Simulation summary

gaseous RhClBr, name: bromochlororhodium | ωB97M-V//ωB97X-D3(BJ) (remark: not checked against measurements; a ground state's spin is unsure) | first adiabatic ionization energy 9.96 eV